tetragonal O5 Sn1 Sr4 (P4/nmm, #129); r²SCAN; E_form: -2.63 eV atom⁻¹
K3LiGe2Si2 (Pnma), (100) surface; r²SCAN (remark: perhaps lowered by a distortion); surface energy: 0.39 J m-2
orthorhombic lithium aluminate (Pmmn, #59); HSE; calculated E_g: 7.12 eV
tetragonal Al2 Mo2 Sc1 Ti3 (P-4m2, #115); GGA-PBEsol; magnetic moment per atom: 0.00 μB/atom
tetragonal F2 Se1 V1 (I4/mmm, #139); r2SCAN+U+rVV10; E_form: -2.22 eV atom⁻¹
trigonal Al1 Ga1 Hf2 Mn6 Nb2 (P-3m1, #164), (10-10) slab; r²SCAN; surface energy: 2.17 J m-2
Ta2AsTe2 (R-3m); GGA-PBEsol; atomic volume: 23.7 Å3/atom
Mn3BeB16 (P2/m); r²SCAN (remark: the magnetic order is undecided); magnetic moment per atom: 0.00 μB/atom
orthorhombic Ge1 Mn2 Sn1 (Imm2, #44); r²SCAN; crystallographic density D_x: 6.89 g/cc; energy relative to competing phases: 70 meV per atom; E_coh: 3.47 eV atom⁻¹; D(E_F): 0.46 per eV per atom
Co3O2(BO3) ludwigite; r2SCAN+U; magnetic moment per atom: 0.33 μB/atom
monoclinic Ga2 Mg3 O4 (C2/m, #12); r²SCAN; magnetic moment per atom: 0.00 μB/atom
orthorhombic F3 In1 Ta1 (Cmcm, #63); r²SCAN (remark: the magnetic order is undecided); magnetic moment per atom: 0.15 μB/atom